- CrNi₉Ge₂ [P4/mmm]: r²SCAN σ_abs/V for a small spherical nanoparticle in water at λ = 400–700 nm 14 μm²/μm³, σ_abs/V for a small spherical nanoparticle in water at λ = 700–1350 nm 2.7 μm²/μm³
- Sr₂HfPd₃Sb₄ [P4̄m2]: r²SCAN σ_abs/V for a small spherical nanoparticle in water at λ = 400–700 nm 16 μm²/μm³, σ_abs/V for a small spherical nanoparticle in water at λ = 700–1350 nm 9.6 μm²/μm³
- BaIr₂Ga₂ [I4/mmm]: r²SCAN σ_abs/V for a small spherical nanoparticle in water at λ = 400–700 nm 17 μm²/μm³, σ_abs/V for a small spherical nanoparticle in water at λ = 700–1350 nm 5.5 μm²/μm³
- Co2HfGa [Fm-3m]: r²SCAN σ_abs/V for a small spherical nanoparticle in water at λ = 400–700 nm 11 μm²/μm³, σ_abs/V for a small spherical nanoparticle in water at λ = 700–1350 nm 5.2 μm²/μm³
- Ba₂Au₂SnP [P6̄m2]: r²SCAN σ_abs/V for a small spherical nanoparticle in water at λ = 400–700 nm 19 μm²/μm³, σ_abs/V for a small spherical nanoparticle in water at λ = 700–1350 nm 5.9 μm²/μm³
- SrAg3Ge2 [C2/m]: r²SCAN σ_abs/V for a small spherical nanoparticle in water at λ = 400–700 nm 23 μm²/μm³, σ_abs/V for a small spherical nanoparticle in water at λ = 700–1350 nm 8.2 μm²/μm³
- BaSrSb [F4̄3m]: r2SCAN+rVV10 σ_abs/V for a small spherical nanoparticle in water at λ = 400–700 nm 6.7 μm²/μm³, σ_abs/V for a small spherical nanoparticle in water at λ = 700–1350 nm 7.2 μm²/μm³
- ScPd4Ga2Al [R-3m]: r²SCAN σ_abs/V for a small spherical nanoparticle in water at λ = 400–700 nm 22 μm²/μm³, σ_abs/V for a small spherical nanoparticle in water at λ = 700–1350 nm 7.2 μm²/μm³